Within r2SCAN meta-GGA, In3O4 (space group P-3) is found to have a formation energy of -1.71 eV per atom.

Within r²SCAN+rVV10, ReTeS (space group F-43m) is found to have a formation energy of -0.45 eV per atom.

A (107) slab of Fe7CoRh6 (space group P4/mmm) was studied in r2SCAN meta-GGA, where its surface energy equals 2.15 J/m².

LuNbO3 (space group R-3) was studied in r2SCAN meta-GGA (remark: the magnetic order is undecided), where its magnetic moment equals 0.07 μB per atom.

YNbF6 (space group Pm) was studied in r2SCAN meta-GGA, where its formation energy equals -3.71 eV per atom.

Within r²SCAN+U, titanite-type MnSi2O5 is found to have a density of 4.08 g/cm³ and an energy above competing phases of 73 meV/atom.

Sc3Se3S (space group C2/c) was studied in r²SCAN+rVV10, where its magnetic moment equals 0.00 μB per atom.

Ni2Ge3O8 (space group R-3m) was studied in r²SCAN+U, where its formation energy equals -1.64 eV per atom.

Within r2SCAN meta-GGA, Ti2TcO6 (space group P2/m) is found to have a density of 5.03 g/cm³ and a cohesive energy of 6.39 eV/atom.

Mg5Se3S2 (space group Immm) was studied in r²SCAN+rVV10, where its magnetic moment equals 0.00 μB per atom.

Within r2SCAN meta-GGA, InRuO3 (space group P63) is found to have a formation energy of -1.31 eV per atom.

Within r²SCAN+rVV10, BiSb2Se5 (space group C2/m) (non-spin-polarized) is found to have a density of 6.28 g/cm³ and a cohesive energy of 3.00 eV/atom.